Calculated properties

## triclinic Ga<sub>3</sub>InSe<sub>3</sub>Te [P1, no. 1], substitutional aluminum on the gallium site (AlGa) (next to 1 Ga, 2 Se and 1 Te), 1 in 12
r²SCAN+D3(BJ) results
unit cell dimension a: 3.887 Å
lattice parameter b: 6.740 Å
lattice parameter c: 8.689 Å
avg. dopant–NN distance (4 neighbors): 2.499 Å
change in average atomic volume: 0.041 %

## tetragonal GaNbO<sub>6</sub>Sr<sub>2</sub> [I4/m, no. 87], (100) surface plane, 8.3 Å film
MACE-MPA-0 (machine-learned potential) results
surface formation energy: 1.00 J m-2

## La2PdSi3 [Fmmm], Y substituting for La (next to 4 Pd and 8 Si), 1 in 8
DFT-HSE06 results
energy of substitution: 0.10 eV

## cubic CaZrF6 [Fm-3m], (110) surface, 12.0 Å film
DFT-PBEsol results
calculated bandgap: 5.77 eV

## rhombohedral Hf<sub>3</sub>N<sub>4</sub>Nb [R-3m, no. 166], (11-20) surface plane, 4.7 Å film
DFT-HSE06 results
E<sub>vac</sub> − E<sub>F</sub>: 3.54 eV

## Sc2Ir3Sn2 [R3m], neutral Sn-on-Ir antisite (site 2 of 3), 28-atom cell
DFT-r2SCAN results
mean density of states in a window of roughly ±0.4 eV centred on E<sub>F</sub>: 0.277 states/eV per atom

## hexagonal InMg<sub>2</sub>Ru [P6<sub>3</sub>/mmc, no. 194], substitutional lead on the indium site (PbIn), 1 in 8
DFT-PBEsol results
mean density of states in a window of roughly ±0.4 eV centred on E<sub>F</sub>: 0.552 states/eV per atom

## orthorhombic AgCsF<sub>3</sub> [Cmmm, no. 65], neutral missing fluorine atom (VF) (site 1 of 2), 30-atom cell, from the pure elements
BLYP results
defect formation enthalpy ΔH<sub>f</sub>: 1.90 eV

## hexagonal SnYZn [P6<sub>3</sub>/mmc, no. 194], substitutional indium on the tin site (InSn), 1 in 12
DFT-HSE06 results
remark: doubtful
energy of substitution: 0.40 eV

## ZrCu2In, (110) film, about 9 Å thick, with Co for the outermost Cu
DFT-r2SCAN results
remark: doubtful
net magnetization: 0.27 μB/atom

## monoclinic Ge<sub>2</sub>Mo<sub>2</sub>Ru<sub>3</sub>Si<sub>3</sub> [P2/m, no. 10], neutral missing silicon atom (VSi) (next to 2 Ge, 2 Mo, 6 Ru and 4 Si), 30-atom cell, from the pure elements
PET-MAD-S 1.6 (machine-learned potential) results
defect formation enthalpy ΔH<sub>f</sub>: 2.20 eV

## CoNiAl5 [Cm]
DFT-PBEsol results
calculated bandgap: 0.00 eV

## Sc4HfNi5 [P4/mmm]
MACE-MPA-0 (machine-learned potential) results
remark: without LO-TO splitting
ω<sub>max</sub>(Γ): 228 cm^-1

## cubic Cd<sub>2</sub>Ge [Fm-3m, no. 225]
DFT-HSE06 results
mean density of states in a window of roughly ±0.4 eV centred on E<sub>F</sub>: 0.166 states/eV per atom

## tetragonal Co<sub>2</sub>Fe<sub>13</sub>Ni [P4/mmm, no. 123], substitutional manganese on the cobalt site (MnCo) (site 1 of 2), 1 in 4
r²SCAN+rVV10 results
remark: doubtful: it includes the strain energy of another functional's geometry
energy of substitution: 0.80 eV

## Nb5S4 [I4/m], (101) surface, 9.3 Å film
AM05 results
E<sub>vac</sub> − E<sub>F</sub>: 3.32 eV

## triclinic CuO<sub>4</sub>Sr [P-1, no. 2], (001) surface plane, 18.4 Å film
DFT-HSE06 results
remark: doubtful
E<sub>vac</sub> − E<sub>F</sub>: 5.33 eV

## Sr3In3SnGe2H3 [R3]
PET-OMAD-S+D3(BJ) (machine-learned potential) results
bulk modulus K: 46 GPa

## tetragonal Al<sub>3</sub>GaNi<sub>4</sub>Y<sub>8</sub> [I4/mmm, no. 139]
SevenNet-l3i5 (machine-learned potential) results
highest Gamma-point phonon wavenumber of the calculated cell: 249.7 cm^-1
ΔE<sub>mix</sub> vs. P4/mmm Y<sub>2</sub>NiGa and P4/mmm Y<sub>2</sub>NiAl: -0.855 meV per atom

## A15 AuTa<sub>3</sub>, substitutional iron on the gold site (FeAu), 1 in 8
DFT-r2SCAN results
mean density of states in a window of roughly ±0.4 eV centred on E<sub>F</sub>: 1.013 states/eV per atom

## rhombohedral BaF<sub>6</sub>Ni [R-3m, no. 166], (11-20) surface plane, 11.0 Å film
SG4 results
electron affinity (EA): 6.97 eV

## zincblende HgTe, substitutional iodine on the tellurium site (ITe), 1 in 16
SOGGA results
calculated HOMO-LUMO energy gap ΔE<sub>HL</sub>: 0.000 eV

## orthorhombic Al<sub>6</sub>Co<sub>5</sub>Fe [Cmmm, no. 65], (010) surface plane, 6.0 Å film
DFT-HSE06 results
net magnetization: 0.73 μB/atom

## InAl2BP4 [Pm], neutral Al vacancy (site 1 of 2), 32-atom cell
DFT (LDA) results
calculated largest gap near E<sub>F</sub>: 0.214 eV
calculated HOMO-LUMO energy gap ΔE<sub>HL</sub>: 0.000 eV

## half-Heusler RuSbV [F-43m, no. 216]
MVS results
calculated bandgap: 0.25 eV

## orthorhombic AlCaNi [Pbcm, no. 57], (010) surface plane, 3.7 Å film
DFT-r2SCAN results
mean density of states in a window of roughly ±0.2 eV centred on E<sub>F</sub>: 0.653 states/eV per atom

## trigonal Bi<sub>2</sub>K<sub>3</sub>Na<sub>3</sub> [P3m1, no. 156], (11-20) surface plane, 8.4 Å film
DFT-HSE06 results
E<sub>vac</sub> − E<sub>VBM</sub>: 2.87 eV

## tetragonal Cu<sub>3</sub>Sn [I4/mmm, no. 139], (100) surface plane, 3.8 Å film
DFT-r2SCAN results
avg. NN distance r<sub>NN</sub>: 2.531 Å
height difference between the highest and lowest nuclei in the film: 2.589 Å
minimum interatomic distance: 2.482 Å

## monoclinic As<sub>2</sub>Fr<sub>2</sub>Sb [C2/m, no. 12]
LAK results
harmonic mean of the directional hole effective masses: 0.596 m₀

## hexagonal BaPtZn [P-6m2, no. 187]
MACE-MPA-0 (machine-learned potential) results
elastic modulus C<sub>44</sub>: 23.91 GPa
ν<sub>VRH</sub>: 0.324
aggregate compressional wave velocity V<sub>P</sub>: 3.026 km s⁻¹
polycrystalline shear wave velocity: 1.546 km s⁻¹
Debye temperature derived from elastic moduli: 172.2 K

## AlB2-type B<sub>2</sub>V, substitutional lutetium on the vanadium site (Lu<sub>V</sub>), 1 in 8
DFT-PBEsol results
energy of substitution: 0.78 eV

## monoclinic AlHO<sub>5</sub>S [C2/c, no. 15], substitutional germanium on the aluminum site (GeAl), 1 in 4
DD-RSH-CAM results
remark: doubtful
calculated largest gap near E<sub>F</sub>: 3.962 eV